Simulation summary

r2SCAN predicts that TiPt₂ (I4/mmm, #139) has a volume per atom of 16 Å3/atom. r2SCAN predicts that PdPtGe₂ (P2₁/m, #11) has a volume per atom of 16 Å3/atom. r2SCAN predicts that SrGe₃ (I4/mmm, #139) has a volume per atom of 23 Å3/atom. r2SCANh predicts that ZnHfN2 (P3m1) has a volume per atom of 12 Å3/atom.